BaPdCm$_{2}$O$_{5}$ (P4/mbm) was studied in r²SCAN, where its distance to the next valence band of its spin equals 0.00 eV.
Tl4CdU3O12 (Im-3m) was studied in r²SCAN, where its formation energy equals -2.40 eV/atom.
Within r2SCAN shifted to the HSE06 gap, NaNpO$_{4}$ (Cmmm) is found to have a refractive index at 589 nm (along a) of 2.14, a refractive index at 589 nm (along b) of 1.94 and a refractive index at 589 nm (along c) of 2.74.
Within r²SCAN, Cs$_{3}$PO$_{4}$ (Pnma) is found to have a gap slope with pressure of 147 meV/GPa, a calculated gap slope with log volume of -4.59 eV, a calculated least direct gap slope with log volume of -4.59 eV and a hydrostatic bulk modulus of 31.2 GPa.
Within r²SCAN, Co$_{2}$Zn (I4/mmm) is found to have a site moments (Co) of 1.77 μB and a site moments (Zn) of -0.06 μB.
Nd7VO4Se8 (Pbam) was studied in r²SCAN, where its site moments without 4f moments (V) equals 1.48 μB.
Ra$_{2}$In$_{2}$O$_{5}$ (Ima2) was studied in r²SCAN, where its formation energy equals -2.22 eV/atom.
NaAuF$_{4}$ (I4/mcm) was studied in r²SCAN, where its electron mass (in the ab plane) equals 5.6 m_e and its electron mass (along c) equals 1.4 m_e.